Calculated properties

Crystal	Symmetry	measured	Functional	Remark	Formation energy [eV atom⁻¹]
Zr3ZnGa3Ge2	P-62m	-	AM05	-	-0.52
CaSnF<sub>6</sub>	P312	-	vdW-DF2	-	-3.25
Ga<sub>3</sub>BiSe<sub>4</sub>Te<sub>2</sub>	Cm	-	MACE-MPA-0 (machine-learned potential)	doubtful: it includes the strain energy of another functional's geometry	-0.39
Al<sub>2</sub>NP	P3m1	-	DFT (LDA)	doubtful: it includes the strain energy of another functional's geometry	-0.82
Ir3Si	P4/mmm	Ir3Si (I4/mcm): formation enthalpy = -36.7 kcal/mol (298 K)	DFT (LDA)	-	-0.18
Cu<sub>2</sub>ZnSnSe<sub>3</sub>S	Cm	-	DFT-PBEsol	-	-0.39
K2NiF4-type Rb2ZnF4	I4/mmm	-	DFT-PBEsol	-	-2.61
Y<sub>2</sub>ZrC<sub>2</sub>N	C2/m	-	DFT-HSE06	-	-0.82